First-principles data

Crystal & System & Functional & Remark & Initial-state O 1s binding-energy shift (relative to its element's mean in the defect-free film) [eV] & Initial-state O 1s binding-energy shift (relative to the same atom without the defect) [eV] \\
\hline
amorphous InGaZnO4 (cooled at 3 K/ps) & O atom (bonded to 2 In and 2 Ga; to 2 In and 1 Ga without the defect; 3.41 Å from the defect) at an O vacancy holding one H (charge +1; as H on metal; the missing O was bonded to 2 Ga and 1 Zn; nearest metals Ga at 1.8 Å, Ga at 2.0 Å, Zn at 2.7 Å, Zn at 2.9 Å and Zn at 3.2 Å) & r²SCAN & not checked against measurements; a learned potential made the glass; without the cell's charged background, about 0.2 eV higher per unit of positive charge; with the core hole its sign may differ & 0.48 & 0.42 \\